Simulation summary

1. Co3AlO6 (R3): DFT-r2SCAN V/N 8.8 Å³ per atom